Compound & Case & Functional & Result \\
\hline
gaseous AcOEt & name: ethyl acetate & ωB97X-D3(BJ) & shortest bond distance r(C–H) 1.096 Å; r$_{max}$(C–H) 1.101 Å; shortest bond distance r(C–C) 1.508 Å; longest C–C bond distance 1.514 Å; shortest bond distance r(C–O) 1.207 Å; r$_{max}$(C–O) 1.441 Å \\
gaseous EtCOMe & name: 2-butanone & ωB97X-D3(BJ) & shortest bond distance r(C–H) 1.098 Å; r$_{max}$(C–H) 1.105 Å; shortest bond distance r(C–C) 1.516 Å; longest C–C bond distance 1.523 Å; R_C–O 1.212 Å \\
gaseous CH2NMe2⁺ & singlet, cation of: dimethylaminomethyl radical & ωB97X-D3(BJ) & shortest bond distance r(C–H) 1.085 Å; r$_{max}$(C–H) 1.090 Å; shortest bond distance r(C–N) 1.270 Å; r$_{max}$(C–N) 1.474 Å \\
gaseous CH2OMe & name: methoxymethyl radical & ωB97X-D3(BJ) & shortest bond distance r(C–H) 1.082 Å; r$_{max}$(C–H) 1.096 Å; shortest bond distance r(C–O) 1.352 Å; r$_{max}$(C–O) 1.419 Å \\
gaseous PhEt & name: ethylbenzene & ωB97X-D3(BJ) & shortest bond distance r(C–H) 1.095 Å; r$_{max}$(C–H) 1.102 Å; shortest bond distance r(C–C) 1.396 Å; longest C–C bond distance 1.533 Å \\